First-principles data

amorphous In-Ga-Zn-O (In:Ga:Zn = 4:1:1), O atom (bonded to 4 In; 3.56 Å from the defect) at an O vacancy (charge +2; the missing O was bonded to 3 In and 1 Zn; nearest metals In at 2.3 Å, In at 2.4 Å, In at 2.4 Å, Zn at 2.7 Å and Ga at 3.6 Å)
functional: LAK on r2SCAN geometries
remark: such values missed their lab check; a learned potential made the glass; includes a lasting rearrangement of the glass
¹⁷O quadrupole coupling C_Q (eQV_zz/h): -0.68 MHz

amorphous In-Ga-Zn-O (In:Ga:Zn = 3:2:1), O atom (bonded to 2 In, 1 Ga and 1 Zn; 2.43 Å from the defect) at an O vacancy (charge +2; the missing O was bonded to 3 In and 1 Ga; nearest metals Ga at 2.1 Å, In at 2.3 Å, In at 2.4 Å, In at 2.8 Å and Zn at 2.9 Å)
functional: r2SCAN meta-GGA
remark: such values missed their lab check; a learned potential made the glass; includes a lasting rearrangement of the glass; the sign means little, as η is near 1
¹⁷O quadrupole coupling C_Q (eQV_zz/h): 2.99 MHz
asymmetry parameter η of the electric field gradient tensor: 0.97

amorphous In-Ga-Zn-O (In:Ga:Zn = 1:1:2), O atom (bonded to 1 In, 1 Ga and 2 Zn; to 1 In, 1 Ga and 1 Zn without the defect; 2.98 Å from the defect) at interstitial H (charge -1; as H on metal; nearest metals Ga at 1.6 Å, Zn at 2.1 Å, Zn at 3.0 Å, In at 3.2 Å and Zn at 3.3 Å)
functional: r2SCAN meta-GGA
remark: such values missed their lab check; a learned potential made the glass; usually not the lowest form at this charge; includes a lasting rearrangement of the glass
¹⁷O quadrupole coupling C_Q (eQV_zz/h): -3.67 MHz
asymmetry parameter η of the electric field gradient tensor: 0.30

amorphous InGaZnO4 with a low mass density of 5.24 g cm⁻³, O atom (bonded to 4 In at 2.10 to 2.36 Å), quenched, defect-free, sample ID 2
functional: LAK on r2SCAN geometries
remark: such values missed their lab check; a learned potential made the glass
¹⁷O quadrupole coupling C_Q (eQV_zz/h): 3.00 MHz

amorphous In-Ga-Zn-O (In:Ga:Zn = 3:1:2), O atom (of a hydroxyl; neighbours In at 2.17 Å (which has 6 O), In at 2.27 Å (5 O); H at 0.966 Å; 0.97 Å from the defect) at an O vacancy holding two H (charge +2; as one H on metal and a hydroxyl; the missing O was bonded to 2 In and 1 Ga; nearest metals Ga at 1.8 Å, In at 2.2 Å, In at 2.4 Å, Ga at 3.4 Å and Zn at 3.5 Å)
functional: r2SCAN meta-GGA
remark: such values missed their lab check; a learned potential made the glass
¹⁷O quadrupole coupling C_Q (eQV_zz/h): -6.57 MHz
asymmetry parameter η of the electric field gradient tensor: 0.49

amorphous In-Zn oxide (In:Zn = 1:1), O atom (bonded to 3 In and 1 Zn; 3.24 Å from the defect) at an O vacancy (charge 0; the missing O was bonded to 1 In and 3 Zn; nearest metals Zn at 1.5 Å, Zn at 1.7 Å, Zn at 1.7 Å, Zn at 2.7 Å and In at 3.0 Å)
functional: LAK on r2SCAN geometries
remark: such values missed their lab check; a learned potential made the glass; it may ionize in a larger cell; includes a lasting rearrangement of the glass
¹⁷O quadrupole coupling C_Q (eQV_zz/h): -2.42 MHz

amorphous In-Ga-Zn oxide (In:Ga:Zn = 2:2:1), O atom (bonded to 2 In, 1 Ga and 1 Zn at 1.83 to 2.44 Å), defect-free, quenched sample 1
functional: r2SCAN with semicore states
remark: such values missed their lab check; a learned potential made the glass
¹⁷O quadrupole coupling C_Q (eQV_zz/h): 2.90 MHz

amorphous Ga-Zn mixed oxide with a molar Ga-to-Zn ratio of 1:5, O atom (bonded to 4 Zn; 3.02 Å from the defect) at interstitial H (charge -1; as H on metal; nearest metals Zn at 1.7 Å, Zn at 1.8 Å, Zn at 2.6 Å, Zn at 3.3 Å and Zn at 3.3 Å)
functional: r2SCAN meta-GGA
remark: such values missed their lab check; a learned potential made the glass; usually not the lowest form at this charge
¹⁷O quadrupole coupling C_Q (eQV_zz/h): 1.96 MHz
asymmetry parameter η of the electric field gradient tensor: 0.71

amorphous In-Ga-Zn-O (In:Ga:Zn = 2:1:1), O atom (bonded to 2 In and 2 Zn; 2.95 Å from the defect) at interstitial H (charge -1; as a hydroxyl; nearest metals Ga at 2.3 Å, Ga at 2.4 Å, Zn at 2.6 Å, Zn at 2.6 Å and Zn at 2.6 Å)
functional: LAK on r2SCAN geometries
remark: such values missed their lab check; a learned potential made the glass; it may ionize in a larger cell; metals trap two of the electrons, and in HSE06 such forms are almost never as stable as charge +1
¹⁷O quadrupole coupling C_Q (eQV_zz/h): -1.47 MHz

amorphous In-Ga-Zn-O (In:Ga:Zn = 1:1:4), O atom (bonded to 2 In and 1 Ga; 3.54 Å from the defect) at interstitial H (charge -1; as a hydroxyl; nearest metals In at 2.4 Å, Zn at 2.5 Å, In at 2.6 Å, Zn at 2.6 Å and Ga at 3.5 Å)
functional: LAK on r2SCAN geometries
remark: such values missed their lab check; a learned potential made the glass; it may ionize in a larger cell; metals trap two of the electrons, and in HSE06 such forms are almost never as stable as charge +1
¹⁷O quadrupole coupling C_Q (eQV_zz/h): 3.93 MHz

amorphous In-Ga-Zn-O (In:Ga:Zn = 4:2:3), O atom (bonded to 2 In and 2 Zn at 1.92 to 2.53 Å), quenched, defect-free, sample ID 4
functional: HSE06 on r2SCAN geometries
remark: such values missed their lab check; a learned potential made the glass
¹⁷O quadrupole coupling C_Q (eQV_zz/h): 3.58 MHz

amorphous In-Ga mixed oxide with a molar In-to-Ga ratio of 1:2, O atom (bonded to 2 In and 2 Ga; 3.77 Å from the defect) at an O vacancy holding one H (charge +1; as H on metal; the missing O was bonded to 4 In; nearest metals In at 2.1 Å, In at 2.2 Å, In at 2.3 Å, Ga at 3.3 Å and In at 3.6 Å)
functional: LAK on r2SCAN geometries
remark: such values missed their lab check; a learned potential made the glass
¹⁷O quadrupole coupling C_Q (eQV_zz/h): 2.81 MHz

amorphous In-Ga-Zn-O (In:Ga:Zn = 3:1:1), O atom (bonded to 2 In and 2 Zn; 2.60 Å from the defect) at interstitial H (charge +1; as a hydroxyl; nearest metals In at 2.5 Å, Zn at 2.6 Å, In at 2.8 Å, In at 2.8 Å and Zn at 2.8 Å)
functional: LAK on r2SCAN geometries
remark: such values missed their lab check; a learned potential made the glass; includes a lasting rearrangement of the glass
¹⁷O quadrupole coupling C_Q (eQV_zz/h): 2.15 MHz

In2O3 in the amorphous state, O atom (bonded to 3 In at 2.12 to 2.16 Å), quenched, defect-free, sample ID 3
functional: r2SCAN meta-GGA
remark: such values missed their lab check; a learned potential made the glass
¹⁷O quadrupole coupling C_Q (eQV_zz/h): 2.73 MHz
asymmetry parameter η of the electric field gradient tensor: 0.43

amorphous In-Zn mixed oxide with a molar In-to-Zn ratio of 1:2, O atom (bonded to 2 In and 2 Zn; 2.80 Å from the defect) at an O vacancy (charge +2; the missing O was bonded to 4 In; nearest metals In at 2.4 Å, In at 2.4 Å, In at 2.5 Å, In at 2.7 Å and Zn at 3.0 Å)
functional: LAK on r2SCAN geometries
remark: such values missed their lab check; a learned potential made the glass; the structure isn't a minimum in HSE06
¹⁷O quadrupole coupling C_Q (eQV_zz/h): 2.65 MHz

amorphous In-Zn mixed oxide with a molar In-to-Zn ratio of 1:3, O atom (bonded to 1 In and 3 Zn; 3.15 Å from the defect) at an O vacancy holding two H (charge 0; as two H on metals; the missing O was bonded to 1 In and 3 Zn; nearest metals Zn at 2.1 Å, Zn at 2.1 Å, Zn at 2.3 Å, In at 2.3 Å and Zn at 3.2 Å)
functional: HSE06 on r2SCAN geometries
remark: such values missed their lab check; a learned potential made the glass
¹⁷O quadrupole coupling C_Q (eQV_zz/h): 2.24 MHz

Ga2O3 in the amorphous state, O atom (bonded to 3 Ga; 3.41 Å from the defect) at interstitial H (charge -1; as a hydroxyl; nearest metals Ga at 2.4 Å, Ga at 2.5 Å, Ga at 2.5 Å, Ga at 2.6 Å and Ga at 2.9 Å)
functional: LAK on r2SCAN geometries
remark: such values missed their lab check; a learned potential made the glass; metals trap two of the electrons, and in HSE06 such forms are almost never as stable as charge +1
¹⁷O quadrupole coupling C_Q (eQV_zz/h): 5.82 MHz

amorphous In-Ga mixed oxide with a molar In-to-Ga ratio of 2:1, O atom (bonded to 4 In; 3.03 Å from the defect) at an O vacancy (charge 0; the missing O was bonded to 3 In and 1 Ga; nearest metals In at 1.7 Å, In at 2.0 Å, Ga at 2.2 Å, In at 2.7 Å and Ga at 3.3 Å)
functional: LAK on r2SCAN geometries
remark: such values missed their lab check; a learned potential made the glass; includes a lasting rearrangement of the glass
¹⁷O quadrupole coupling C_Q (eQV_zz/h): 1.01 MHz

amorphous In-Ga-Zn-O (In:Ga:Zn = 5:1:3), O atom (bonded to 2 In, 1 Ga and 1 Zn at 1.92 to 2.21 Å), quenched, defect-free, sample ID 4
functional: HSE06 on r2SCAN geometries
remark: such values missed their lab check; a learned potential made the glass
¹⁷O quadrupole coupling C_Q (eQV_zz/h): 1.60 MHz

amorphous In-Ga mixed oxide with a molar In-to-Ga ratio of 1:1, O atom (bonded to 2 In and 1 Ga; to 3 In and 1 Ga without the defect; 3.11 Å from the defect) at an O vacancy (charge +2; the missing O was bonded to 1 In and 3 Ga; nearest metals In at 2.0 Å, Ga at 2.3 Å, Ga at 2.5 Å, Ga at 2.6 Å and Ga at 2.9 Å)
functional: HSE06 on r2SCAN geometries
remark: such values missed their lab check; a learned potential made the glass
¹⁷O quadrupole coupling C_Q (eQV_zz/h): 4.68 MHz

amorphous In-Ga mixed oxide with a molar In-to-Ga ratio of 1:5, O atom (bonded to 3 Ga; 2.91 Å from the defect) at an O vacancy (charge +2; the missing O was bonded to 3 Ga; nearest metals Ga at 2.1 Å, Ga at 2.6 Å, Ga at 2.7 Å, Ga at 3.1 Å and Ga at 3.4 Å)
functional: LAK on r2SCAN geometries
remark: such values missed their lab check; a learned potential made the glass; includes a lasting rearrangement of the glass
¹⁷O quadrupole coupling C_Q (eQV_zz/h): 6.44 MHz

amorphous In-Ga-Zn-O (In:Ga:Zn = 1:3:6), O atom (bonded to 1 In and 3 Zn; 3.21 Å from the defect) at interstitial H (charge -1; as a hydroxyl; nearest metals Ga at 2.3 Å, Zn at 2.4 Å, Zn at 2.7 Å, Zn at 2.8 Å and In at 3.0 Å)
functional: LAK on r2SCAN geometries
remark: such values missed their lab check; a learned potential made the glass; metals trap two of the electrons, and in HSE06 such forms are almost never as stable as charge +1
¹⁷O quadrupole coupling C_Q (eQV_zz/h): -2.28 MHz

amorphous In-Ga-Zn oxide (In:Ga:Zn = 2:1:3), O atom (bonded to 2 In and 1 Zn; to 3 In and 1 Zn without the defect; 3.72 Å from the defect) at interstitial H (charge -1; as a hydroxyl; nearest metals Zn at 2.4 Å, Zn at 2.6 Å, In at 2.7 Å, In at 2.7 Å and Zn at 2.8 Å)
functional: LAK on r2SCAN geometries
remark: such values missed their lab check; a learned potential made the glass; it may ionize in a larger cell; metals trap two of the electrons, and in HSE06 such forms are almost never as stable as charge +1; includes a lasting rearrangement of the glass
¹⁷O quadrupole coupling C_Q (eQV_zz/h): 3.74 MHz

amorphous In-Ga oxide (In:Ga = 3:1), O atom (bonded to 1 In and 2 Ga; 2.88 Å from the defect) at an O vacancy holding two H (charge +2; as one H on metal and a hydroxyl; the missing O was bonded to 2 In and 2 Ga; nearest metals Ga at 2.0 Å, In at 2.2 Å, Ga at 2.2 Å, In at 2.7 Å and Ga at 3.4 Å)
functional: r2SCAN meta-GGA
remark: such values missed their lab check; a learned potential made the glass
¹⁷O quadrupole coupling C_Q (eQV_zz/h): 4.83 MHz
asymmetry parameter η of the electric field gradient tensor: 0.40